Calculated properties

| crystal | system | functional | remark | change in the electron barrier on polarization switching (pointing away from the electrode minus toward it) [eV] |
|---|---|---|---|---|
| polar Pca2_1 Hf0.5Zr0.5O2(001) slab between the (110) faces of two molybdenum electrodes shorted together | 8 cation planes thick, ordered alloy, bcc Mo strained to fit the film, abrupt single-domain model, polarization counted from cubic fluorite, with 1/2 O added and 1/2 H added for each outermost cation at its top interface, at the top electrode | PBEsol on r2SCAN+rVV10 geometries | the same calculation in r2SCAN+rVV10 missed its lab check; includes any change in the interface's bonding | 0.27 |